## In vacancy close to the interface between HfO2 and the In-terminated InAs(001) surface, 3.5 Å into the InAs from interface 2, the lower cation-terminated (001) face of InAs against HfO2, at a site bonded to 4 As
hybrid DFT (HSE06) results
remark: one site in one model; one charge is only metastable; a nearby site is lower; a lower state of another sort isn't counted; this method missed its lab check; includes rebonding
vertical charge transition level above the InAs VBM (charge -2 → -3): 1.27 eV
energy gained by relaxing the defect in charge state -3 from the geometry of charge state -2: 0.77 eV
vertical charge transition level above the InAs VBM (charge -3 → -2): 0.05 eV
energy gained by relaxing the defect in charge state -2 from the geometry of charge state -3: 0.45 eV
ΔQ = (Σ mi ΔR_i²)^½ between charge states -2 and -3: 10.7 amu^½ Å